DFT results

When a (111)-oriented Sc2CrH6 surface (Fm-3m, no. 225) (film thickness 3.7 Å) is calculated with r2SCAN, the surface energy is 1.03 J/m².
When a (110)-oriented L21 HfNi2Al surface (film thickness 6.4 Å) is calculated with HSE12s+SOC (remark: doubtful: it includes the strain energy of another functional's geometry), the surface energy is 1.84 J/m².
We ran r2SCAN on a (110)-oriented CaMg2Ir surface (Cmcm, no. 63) (film thickness 11.7 Å) and found that its surface energy is 1.08 J/m².
We ran PBEsol on the (100) surface of Au2Ag (Cmcm) (8.2 Å film) and found that its surface energy is 1.18 J/m².